DFT results

| Crystal | Symmetry | Case | Theory | Remark | Result |
|---|---|---|---|---|---|
| rhombohedral Sc2SnN (scandium tin nitride) | R-3m, No. 166 | - | r2SCAN+D3(BJ) | - | cell volume per atom 16.7 Å³/atom |
| cubic In2NOY6 | Fm-3m, No. 225 | neutral vacancy on the In sublattice, periodic cell with 40 atoms | r²SCAN | - | mean radial shift ⟨Δr⟩ of the defect's first neighbours (negative if inward) 0.011 Å; greatest distance moved by any host atom 0.024 Å |
| Hf6Ta4Ga5Ge | Amm2 | far pair | r²SCAN | - | average DOS within approximately ±0.4 eV of the Fermi level 0.399 states/eV per atom; pair association energy (negative favors association) 0.005 eV |
| B3 MgS | - | neutral S self-interstitial, periodic cell with 54 atoms | DD-RSH-CAM | - | computed largest eigenvalue gap in the neighborhood of the Fermi level 4.759 eV; computed gap between the highest occupied and lowest unoccupied levels 4.759 eV |
| rhombohedral KMg2Cd2As3 (potassium magnesium cadmium arsenide) | R-3m, No. 166 | (11-20) facet, thickness t = 6.6 Å | PBEsol | - | specific surface energy 0.56 J m-2 |
| YIrSi | Pnma | - | vdW-DF3-opt1 | - | average DOS within approximately ±0.4 eV of the Fermi level 0.450 states/eV per atom |
| tetragonal Sc2CdSe4 (scandium cadmium selenide) | I41/amd, No. 141 | Ti substituting for Sc, 1 of 8 replaced | r²SCAN | - | highest spin moment of any atom 0.856 Bohr magnetons |
| Co4PtNi | P6/mmm | neutral Pt vacancy, 36-atom cell, from the pure elements | PBEsol | doubtful: a reported test of magnetic order or of stability may not show what is said of it | formation energy E_f 1.98 eV |
| orthorhombic Ti-Ta-W compound TiTa6W5 | Immm, No. 71 | (001) facet, thickness t = 13.6 Å | PET-OMat-S (machine-learned potential) | - | specific surface energy 2.68 J m-2 |
| tetragonal W-Pt-Ni compound WPt2Ni | I4/mmm, No. 139 | (100) facet, thickness t = 7.6 Å | PBEsol | - | WF 5.46 eV |
| Cr3Si-type Mo3Si | - | Cd substituting for Mo, 1 of 24 replaced | mBEEF | doubtful: the average over energy may be far from the value at the Fermi level itself, and can even change the other way | average DOS within approximately ±0.4 eV of the Fermi level 0.500 states/eV per atom |
| hexagonal Ba-Au-Sn compound BaAu2Sn | P63/mmc, No. 194 | Cu substituting for Au, with 25% copper | optB88-vdW | - | average DOS within approximately ±0.4 eV of the Fermi level 0.478 states/eV per atom |
| Zr6C3N2 | C2/m | - | PBEsol | - | average DOS within approximately ±0.4 eV of the Fermi level 0.304 states/eV per atom |
| hexagonal Ca-Mg-Y compound Ca2Mg6Y | P6/mmm, No. 191 | - | PBEsol | - | cell volume per atom 27.1 Å³/atom |
| PtAuBi6 | C2/m | - | v2-sregTM | - | average DOS within approximately ±0.4 eV of the Fermi level 0.489 states/eV per atom |
| tetragonal NdTe2 (neodymium telluride) | P4/nmm, No. 129 | - | HSE06 | - | highest spin moment of any atom 2.889 Bohr magnetons |
| tetragonal ordered Ba0.5Ca0.5O10 | I4/mmm, No. 139 | - | vdW-DF-cx | - | average DOS within approximately ±0.4 eV of the Fermi level 0.856 states/eV per atom |
| Sr4Si3GeF4 | Pm | - | HSE06 | - | average distance from Ge to its 3 nearest neighbors 2.513 Å; average distance from Si to its 3 nearest neighbors 2.478 Å |
| tetragonal ordered CuIn0.5Al0.5Te2 | I-4, No. 82 | - | r²SCAN | - | E_f -0.39 eV/atom |
| tetragonal Ca4FeO5 (calcium iron oxide) | I4/m, No. 87 | - | PBEsol | - | lowest q = 0 optical phonon frequency ν_opt (minus sign if imaginary) -69.51 1/cm |
| tetragonal GdPtSi (gadolinium platinum silicide) | I41md, No. 109 | (100) facet, thickness t = 8.2 Å | HSE06 | - | computed band gap 0.00 eV |
| tetragonal Mn-Al compound Mn3Al4 | I4/mmm, No. 139 | neutral vacancy on the Al sublattice (next to 8 Al and 6 Mn), periodic cell with 35 atoms | r²SCAN | - | average DOS within approximately ±0.4 eV of the Fermi level 0.726 states/eV per atom; spin polarisation of the electronic states near the Fermi level -10.37 %; net μ_spin per cell 36.95 Bohr magnetons; highest spin moment of any atom 2.956 Bohr magnetons |
| Ba3CaAu2O4Cl2 | Pm | - | r²SCAN | doubtful | directionally averaged hole effective mass (harmonic mean) 4.542 m0 |
| O3-NaTiS2 | R-3m | neutral Na interstitial, 28-atom cell, from the pure elements | rev-vdW-DF2 | doubtful: it includes the strain energy of another functional's geometry | formation energy E_f 2.05 eV |
| Y4PtAl3 | Pmm2 | neutral Al vacancy (site 2 of 3), 32-atom cell, from the pure elements | SevenNet-0 (machine-learned potential) | - | formation energy E_f 1.38 eV |
| SrAg2GeSi | I4mm | (100) surface, 4.4 Å film | r²SCAN | - | average DOS within approximately ±0.2 eV of the Fermi level 0.579 states/eV per atom |
| monoclinic W-Mo compound W4Mo3 | C2/m, No. 12 | - | BEEF-vdW | - | computed band gap 0.00 eV |
| tetragonal TiRh4Zn2Ge (titanium rhodium zinc germanide) | P4/mmm, No. 123 | Pb substituting for Ge, 1 of 4 replaced | PBEsol | - | ΔE_sub 1.94 eV |
| Rb5NaO2Te | P4/mmm | neutral Te-on-Na antisite, 36-atom cell | r²SCAN | - | net μ_spin per cell 1 Bohr magnetons; highest spin moment of any atom 0.262 Bohr magnetons |
| Ga2Al9InP6Sb6 | P1 | middle pair | LDA | doubtful: it includes the strain energy of another functional's geometry | pair association energy (negative favors association) 0.096 eV |
| stannite CdCu2SiTe4 | - | Fe substituting for Cu, 1 of 8 replaced | r²SCAN | - | a-axis lattice constant 6.157 Å; unit cell dimension c 11.88 Å; mean dopant–neighbour distance over the 4 closest atoms 2.599 Å; relative change in volume per atom 0.416 % |
| cubic N2Si | Pa-3, No. 205 | (001) facet, thickness t = 4.4 Å | HSE06 | - | computed band gap 4.46 eV |